{"formula": "NaLi2LaBi2", "sg": "C2/m", "case": "Ca substituting for Na, 1 in 4", "xc": "HISS", "calculated width of the largest electronic gap close to EF [eV]": 0.405, "calculated E_LUMO − E_HOMO [eV]": 0.000}
{"formula": "tetragonal SrPtGa6", "sg": "P4/mmm, No. 123", "case": "neutral Ga monovacancy (9-fold site), 32-atom host supercell, chemical potentials taken from the elemental phases", "xc": "r2SCAN+D3(BJ)+SOC", "remark": "doubtful: it includes the strain energy of another functional's geometry", "defect formation enthalpy ΔHf [eV]": 1.53}
{"formula": "orthorhombic Hf3Co2CuAu2", "sg": "Ama2, No. 40", "xc": "r²SCAN", "average volume per atom [Å3/atom]": 16.3}
{"formula": "orthorhombic CaScCuSe3", "sg": "Cmcm, No. 63", "case": "Zn substitutional on Cu, site fraction 1/6", "xc": "r²SCAN", "cell parameter a [angstrom]": 3.894, "unit-cell parameter b [angstrom]": 13.10, "c [angstrom]": 10.23, "average distance from the impurity site to the 4 nearest atoms [angstrom]": 2.414, "change in average atomic volume [%]": 0.800}
{"formula": "CdSn7O8", "sg": "P4mm", "xc": "optB88-vdW", "electronic density of states near the Fermi level (within about 0.4 eV) [states/eV per atom]": 0.127}
{"formula": "cubic Ca2Rh6B", "sg": "Fm-3m, No. 225", "case": "(111) facet, film 4.7 angstroms in thickness", "xc": "GGA-PBEsol", "surface energy per unit area [J m⁻²]": 1.64}
{"formula": "theta-Al2O3", "case": "Re substitutional on Al (4-fold site), 12.5% Re doping", "xc": "r2SCAN+rVV10", "calculated E_LUMO − E_HOMO [eV]": 1.392}
{"formula": "PdPt3Ni6", "sg": "Pm", "xc": "EAM (force field)", "bulk modulus B [GPa]": 200}
{"formula": "hexagonal Sc3Au2CuZn3", "sg": "P-62m, No. 189", "xc": "r²SCAN", "average volume per atom [Å3/atom]": 17.4}
{"formula": "ZrVPt6", "sg": "P4/mmm", "case": "neutral Pt-on-Zr antisite, 32-atom cell", "xc": "GGA-PBEsol", "electronic density of states near the Fermi level (within about 0.4 eV) [states/eV per atom]": 0.835, "spin polarization near EF [%]": 35.68, "M_tot per cell [μ_B]": 3.001, "highest spin moment of any atom [μ_B]": 1.141}
{"formula": "orthorhombic ZrCoSi", "sg": "Pnma, No. 62", "case": "(001) facet, film 17.6 angstroms in thickness", "xc": "r²SCAN", "electronic density of states near the Fermi level (within about 0.2 eV) [states/eV per atom]": 0.752}
{"formula": "FeSb2F8", "sg": "C2/m", "xc": "BEEF-vdW", "magnetic moment [μB per atom]": 0.36}
{"formula": "TaTi3C4", "sg": "Cmmm", "case": "neutral C interstitial, 32-atom cell, from the pure elements", "xc": "r2SCAN+D3(BJ)-ATM+SOC", "remark": "doubtful: it includes the strain energy of another functional's geometry", "defect formation enthalpy ΔHf [eV]": 4.19}
{"formula": "triclinic Ag2AlAsS4", "sg": "P1, No. 1", "xc": "vdW-DF", "calculated width of the largest electronic gap close to EF [eV]": 1.503, "calculated E_LUMO − E_HOMO [eV]": 1.503}
{"formula": "hexagonal Hf2RuAl3", "sg": "P6_3/mmc, No. 194", "case": "(10-10) facet, film 9.0 angstroms in thickness", "xc": "BEEF-vdW", "vacuum work function [eV]": 3.96}
{"formula": "tetragonal BaAl2Si2", "sg": "I4/mmm, No. 139", "case": "(101) facet, film 4.0 angstroms in thickness", "xc": "GGA-PBEsol", "electronic density of states near the Fermi level (within about 0.2 eV) [states/eV per atom]": 0.466}